{"formula": "wurtzite ZnO co-doped with Li (4.17% of cation sites) and In (4.17% of cation sites)", "case": "stress-free, one quasi-random Zn44Li2In2O48 cell, uniform polarization reversal through the layered hexagonal structure", "xc": "r²SCAN+rVV10", "remark": "this method missed its lab check; real films switch at far lower fields", "intrinsic coercive field from the path's steepest slope (forward) [MV/cm]": 14.6, "intrinsic coercive field from the path's steepest slope (backward) [MV/cm]": 14.2}
{"formula": "beta-Ga2O3", "case": "vacant Ga site (Va_Ga), on the Ga site with 4 O neighbours at a mean 1.84 Å, net spin 2 μB at charge +1 and 1 μB at charge 0", "xc": "DD-r²SCAN + one-dimensional multiphonon theory with HSE06 coupling", "remark": "the same atoms are lower as another defect; one charge is never the lowest (negative U); from an extrapolated curve; other routes probably dominate; such values missed their lab check badly, and real capture can be far faster", "direct multiphonon capture cross-section at 300 K (electron capture at charge +1) [cm²]": 2e-20}
{"formula": "gaseous LaCp", "case": "name: (cyclopentadienyl)lanthanum", "xc": "binary-encounter-Bethe (BEB) theory on Hartree-Fock orbitals with an ωB97M-V threshold", "remark": "not checked against measurements; its ionization threshold is unsure; Hartree-Fock's electronic state may differ from DFT's; a ground state's spin is unsure; spin-contaminated", "peak total electron-impact ionization cross section [Å²]": 19.6, "electron energy at the peak of the ionization cross section [eV]": 56}
{"formula": "amorphous In-Ga-Zn oxide (In:Ga:Zn = 1:3:2)", "case": "O atom (bonded to 2 Ga and 1 Zn; 2.43 Å from the defect) at an O vacancy holding one H (charge -1; as H on metal; the missing O was bonded to 2 In, 1 Ga and 1 Zn; nearest metals In at 2.0 Å, In at 2.2 Å, Ga at 2.2 Å, Zn at 2.3 Å and Ga at 3.5 Å)", "xc": "HSE06 on r²SCAN geometries", "remark": "such values missed their lab check; a learned potential made the glass; metals trap two of the electrons, and in HSE06 such forms are almost never as stable as charge +1", "quadrupole coupling C_Q of ¹⁷O [MHz]": 5.23}
{"formula": "amorphous InGaZnO4 (cooled at 270 K/ps)", "case": "In atom (bonded to 4 O at 2.02 to 2.10 Å), defect-free, quenched sample 6", "xc": "r2SCAN meta-GGA", "remark": "such values missed their lab check, which had only other elements; a learned potential made the glass", "quadrupole coupling C_Q of ¹¹⁵In [MHz]": 217, "field-gradient asymmetry η": 0.20}
{"formula": "the gas-phase dissociation MgCl(NH2)⁺ → Mg(NH2)⁺ + Cl", "xc": "ωB97M-V//ωB97X-D3(BJ)", "remark": "not checked against measurements", "dissociation energy at 0 K [eV]": 2.96}
{"formula": "GaN (P63mc) with Be on 2.08% of the Ga sites (9.2×10²⁰ cm⁻³)", "case": "periodic array of neutral dopants, at the undoped r2SCAN lattice, no spin-orbit coupling", "xc": "r2SCAN meta-GGA", "remark": "not checked against measurements", "number of free holes per dopant": 1}
{"formula": "gaseous GaCl2(acac)", "case": "acac: acetylacetonato", "xc": "PBE0-D3(BJ)", "Ga-Cl distance (centre to ligand) [Å]": 2.129, "Ga-O distance (centre to ligand) [Å]": 1.886, "intrinsic atomic orbital charge on the central Ga [e]": 0.98, "Bader charge on the central Ga [e]": 1.81}
{"formula": "conversion of adsorbed CH2CH and adsorbed oxygen into adsorbed CH2C and adsorbed OH on Ru(10-15)", "xc": "harmonic transition-state theory on rev-vdW-DF2", "remark": "this method missed its lab check on barriers", "log10 of the forward rate constant in s⁻¹ (200 °C, per site at unit coverages)": -0.7, "log10 of the forward rate constant in s⁻¹ (300 °C, per site at unit coverages)": 1.8, "log10 of the forward rate constant in s⁻¹ (400 °C, per site at unit coverages)": 3.5, "log10 of the backward rate constant in s⁻¹ (300 °C, per site at unit coverages)": -0.6}
{"formula": "gaseous FeCl2(CO)4⁺", "case": "doublet, cation of: tetracarbonyldichloroiron", "xc": "ωB97M-V//ωB97X-D3(BJ)", "electronic energy of the quartet relative to the doublet [eV]": 0.27, "electronic energy of the sextet relative to the doublet [eV]": 0.31}
{"formula": "the aqueous cleavage of the Si-O bond of Si(OSiH3)2(OCH3)-OSiH3 (a cluster model of SiO2) by HF2⁻", "case": "3 further explicit waters, etchant at 1 mol/L, associative path", "xc": "r²SCAN-D4/SMD//B3LYP-D4", "remark": "this method missed its lab check; the change with temperature is unreliable", "log10 of the Eyring rate per bond in s⁻¹ (80 °C, 1 mol/L of etchant)": 2.9}
{"formula": "gaseous TeBr⁺", "case": "triplet, cation of: tellurium monobromide", "xc": "ωB97X-D3(BJ)", "Hirshfeld charge on the Te atom [e]": 0.77, "Hirshfeld charge on the Br atom [e]": 0.23, "Hirshfeld spin population on the Te atom": 1.66, "Hirshfeld spin population on the Br atom": 0.34}